Ra3MnO5 (space group I4/mcm) was studied in r2SCAN+U, where its absolute value of the spin moment μ_S at the Mn site (SOC included) equals 2.38 μB.
Within r²SCAN, La2AgAu4Si3 (space group P-4m2) is found to have a nearest-neighbour bond length d(Au–Si) of 2.41 Å, a nearest-neighbour bond length d(Ag–Au) of 2.65 Å and a nearest-neighbour bond length d(La–Si) of 3.35 Å.
NH4LiBeF4 (space group Pna21) was studied in r²SCAN, where its mean Bader charge on lithium atoms equals 0.91 e, its mean Bader charge on beryllium atoms equals 1.78 e, its mean Bader charge on nitrogen atoms equals -1.17 e, its mean Bader charge on hydrogen atoms equals 0.51 e and its mean Bader charge on fluorine atoms equals -0.89 e.
Within r²SCAN, CoNi2Pt9 (space group P4/mmm) is found to have a per-atom electron population of the occupied Co(3d) states of 7.5, an occupied Co 3d band centre relative to E_F of -2.81 eV, a per-atom electron population of the occupied Ni(3d) states of 8.7, an occupied Ni 3d band centre relative to E_F of -2.04 eV, a per-atom electron population of the occupied Pt(5d) states of 9.0 and an occupied Pt 5d band centre relative to E_F of -3.65 eV.
D03-ordered Fe3Co was studied in r²SCAN, where its stiffness matrix element C11 equals 300 GPa, its stiffness matrix element C12 equals 154 GPa and its stiffness matrix element C44 equals 124 GPa.
Within r²SCAN, LaNiZn11 (space group C2/m) is found to have an optical reflectivity R at 450 nm of 66 %, an optical reflectivity R at 550 nm of 66 %, an optical reflectivity R at 633 nm of 64 % and an optical reflectivity R at 650 nm of 63 %.
Within r²SCAN, Tb2PtAl6Si4 (space group R-3m) is found to have a Tb 5d contribution to N(E_F) in states per eV per Tb atom of 0.41, a Pt 5d contribution to N(E_F) in states per eV per Pt atom of 0.077, an Al 3p contribution to N(E_F) in states per eV per Al atom of 0.13 and a Si 3p contribution to N(E_F) in states per eV per Si atom of 0.12.
Within r²SCAN, Y2ScIn3 (space group P4/mmm) is found to have a K_0 of 64 GPa.